Crystal, Space group, Method, Remark, Conduction-band effective mass [m0]
BaSr3Bi2O, Immm, GGA-PBEsol, -, 0.19
Ga2AlP2As, Imm2, mBEEF, doubtful, 0.36